DFT results

- migration of F along a Σ3 [1-10](112) symmetric tilt grain boundary in fcc-Al: DFT-r2SCAN (remark: this method missed its lab check) Q along [1-10] (formation + migration) 0.24 eV, Q along [11-1] (formation + migration) 0.72 eV, activation energy in the easiest direction minus the bulk value -0.63 eV, segregation-corrected activation energy difference, Q_gb + E_seg − Q_bulk (easiest direction) -1.18 eV
- the reaction Ni(Me-amd)2* → Ni(CH3NC(CH3)NCH2)(Me-amd)* + H* on Al-terminated Ni2Al3(10-11), Me-amd: N,N'-dimethylacetamidinate: optB88-vdW//rev-vdW-DF2 (remark: the same calculation in rev-vdW-DF2 missed its lab check; the barrier may be too low, as DFT didn't follow the whole path) reaction barrier measured from the adsorbed reactant 1.32 eV, energy of the activated complex relative to the reactant in the gas phase -4.24 eV
- one N atom on free-standing monolayer h-BN with a four-atom hole (one N and its three neighbours): RPBE-D3(0) on r2SCAN+rVV10 geometries (remark: barely checked against measurements) E(host) + E(free atom) − E(host + atom) at the lowest-energy site 6.91 eV, deepest-site energy with respect to half a N2 molecule -1.88 eV, relative stability vs an adatom on the pristine sheet at the deepest site (negative = more stable) -6.49 eV
- a-In-Ga-O (cation ratio In:Ga = 3:1), In atom (bonded to 6 O at 2.07 to 2.38 Å), defect-free, quenched sample 7: r2SCAN with semicore states (remark: such values missed their lab check, which had only other elements; a learned potential made the glass) C_Q (e²qQ/h) of ¹¹⁵In 222 MHz
- otherwise H-terminated GaN(000-1), reaction C2H5* + H* → C2H6(g) (recombinative desorption) at two neighbouring top atoms (N-C2H5 and N-H), H on three top atoms in four, 1.05 nm² cell: transition-state theory on RPBE//r2SCAN+rVV10 (remark: r2SCAN+rVV10 missed its lab check on barriers; a spin crossing wasn't calculated; its electronic state is in doubt) log10 of k in 1/s for the activated step at a temperature of 700 °C -1.5, log10 of k in 1/s for the activated step at a temperature of 900 °C 1.5, log10 of k in 1/s for the activated step at a temperature of 1100 °C 3.6
- a-In-Zn-O (cation ratio In:Zn = 1:1), O atom (bonded to 4 Zn; 3.74 Å from the defect) at interstitial H (charge -1; as a hydroxyl; nearest metals Zn at 2.3 Å, In at 2.5 Å, Zn at 2.5 Å, Zn at 2.7 Å and In at 3.0 Å): HSE06 on r2SCAN geometries (remark: such values missed their lab check; a learned potential made the glass; it may ionize in a larger cell; metals trap two of the electrons, and in HSE06 such forms are almost never as stable as charge +1; includes a lasting rearrangement of the glass) ¹⁷O QCC (C_Q) -2.51 MHz
- Ti (titanium) (space group P6_3/mmc), Zr_Ti at the unstable stacking fault along the 1/3[-12-10] slip path on (10-10): DFT-r2SCAN (remark: this method probably overstates the magnetism) distance between zirconium and its closest atom, for Zr on the site nearest the fault plane 2.729 angstrom, Zr nearest-neighbour distance far from the fault plane 2.929 angstrom
- CuZn (space group Pm-3m), in tension along [100], other stresses relaxed: DFT-r2SCAN interatomic distance for the most elongated Cu–Cu neighbor pair under 0% tensile strain 2.919 angstrom, interatomic distance for the most elongated Cu–Cu neighbor pair under 1% tensile strain 2.948 angstrom, interatomic distance for the most elongated Cu–Cu neighbor pair under 2.5% tensile strain 2.992 angstrom, interatomic distance for the most elongated Cu–Cu neighbor pair under 3.1% tensile strain 3.010 angstrom, interatomic distance for the most elongated Cu–Cu neighbor pair under 3.8% tensile strain 3.029 angstrom, interatomic distance for the most elongated Cu–Cu neighbor pair under 4.4% tensile strain 3.047 angstrom
- zb-AlN:Ga,Y with Ga on 4.17% and Y on 4.17% of cation sites, stress-free, one quasi-random Al44Ga2Y2N48 cell: HSE06 on r2SCAN+rVV10 geometries (remark: this method missed its lab check) calculated E_g (counting any defect levels) 4.37 eV
- Cd-doped SiGe (F-43m, 3.7×10²⁰ cm⁻³, 1.56% of Ge sites substituted), ordered alloy, periodic array of neutral dopants, at the undoped r2SCAN lattice, no spin-orbit coupling: LAK on r2SCAN geometries (remark: not checked against measurements; its carriers are neither clearly free nor bound) ΔE_CBM (doped minus undoped, host cores aligned) 0.037 eV, retained spectral weight at the conduction band minimum (CBM) 98 %, Cd contribution to the conduction band minimum 0.4 %, conduction band edge spin splitting (minority minus majority) 0.006 eV
- hexagonal La2O3 (space group P-3m1), Sr on La's site next to a vacancy of O, in its lowest form at each charge: DFT-HSE06 (remark: not checked against measurements) relaxation volume in charge state 0 5.9 Å3
- single Cr adatom on Si(100)-(2×1):Cl (1 Cl per Si dimer atom): transition-state theory on r2SCAN+rVV10 (remark: this method missed its lab check on barriers; the adatom is metastable, as it's lower once it enters or rearranges the surface; may depend on the cell and k-mesh) site-to-site jump frequency per path along the easiest direction at 25 °C 5.2e+08 s⁻¹, site-to-site jump frequency per path along the easiest direction at 100 °C 2.3e+09 s⁻¹, site-to-site jump frequency per path along the easiest direction at 250 °C 1.3e+10 s⁻¹, site-to-site jump frequency per path along the easiest direction at 400 °C 3.2e+10 s⁻¹